Compound & Space group & Case & Theory & Remark & Result \\
\hline
LiTbSe2 & R-3m & self-trapped hole & r2SCAN meta-GGA & no self-trapped carrier was found & trapping energy 0.00 eV \\
CuYCaTeSe2 & Cmcm, orthorhombic & self-trapped electron & r2SCAN+rVV10 & no self-trapped carrier was found & trapping energy 0.00 eV \\
ScY2N3 & P-3m1, trigonal & self-trapped hole & r2SCAN meta-GGA & no self-trapped carrier was found & trapping energy 0.00 eV \\
Mg3TeSe2 & Cc, monoclinic & self-trapped hole & r2SCAN+rVV10 & - & trapping energy 0.22 eV; level above valence band 0.73 eV; distortion energy 0.51 eV \\